Calculated properties

Crystal  Space group  Case  Functional  Result
Pd₃Al  No. 127  -  WC  density of states within about 0.4 eV of the Fermi level 0.619 states/eV per atom
TaSnSSe₃  -  point defect Bi_Se (next to 1 Sn and 2 Ta) in a sheet, 8.33% Bi  r2SCAN meta-GGA  density of states within about 0.4 eV of the Fermi level 0.190 states/eV per atom
Nb₅AsTe₂  No. 8  close pair  r2SCAN meta-GGA  density of states within about 0.4 eV of the Fermi level 0.690 states/eV per atom; interaction energy of the pair (negative for attraction) -0.147 eV
Ba₈Sr₆Ir  No. 148  neutral point defect Cᵢ, 30-atom cell  optPBE-vdW  density of states within about 0.4 eV of the Fermi level 1.236 states/eV per atom